Simulation summary

perovskite SrZrO3 with 1 Zr for Sr and 1 Sr vacancy in 8 formula units, lowest arrangement found, stress-free, space group Pmm2 / r2SCAN+rVV10 (remark: not checked against measurements) / effective coordination number of Zr: 5.8 / largest displacement of Zr from its ideal site: 0.58 Å / largest displacement of O from its ideal site: 0.76 Å
ZrO$_{2}$, polar orthorhombic Pca21 structure, O sublattice 3.12% vacant with no charge compensation, clamped to the polar phase's (001) plane at -2% biaxial strain, in its own lowest orientation, Zr32O62 cell / r2SCAN+rVV10 / effective coordination number of Zr: 6.5 / mean bond length of Zr: 2.143 Å / effective coordination number of O: 3.4 / mean bond length of O: 2.142 Å